In2PAs (P3m1) | LDA | enthalpy of formation: -0.20 eV atom⁻¹
Zr2AgZn (Pmm2) | TM (remark: doubtful: it includes the strain energy of another functional's geometry) | enthalpy of formation: -0.11 eV atom⁻¹